1. a-InGaZnO4, O atom (bonded to 2 Ga and 2 Zn; 3.98 Å from the defect) at interstitial H (charge -1; as a hydroxyl; nearest metals Zn at 2.1 Å, Ga at 2.4 Å, In at 2.5 Å, Zn at 2.6 Å and Zn at 2.7 Å): r2SCAN (remark: not checked against measurements; a learned potential made the glass; metals trap two of the electrons, and in HSE06 such forms are almost never as stable as charge +1; includes a lasting rearrangement of the glass; without the cell's charged background, about 0.2 eV higher per unit of positive charge; with the core hole its sign may differ) initial-state chemical shift of the O 1s binding energy from its mean in the defect-free film 0.97 eV, O 1s binding energy shift without final-state effects, relative to the same atom in the absence of the defect 0.27 eV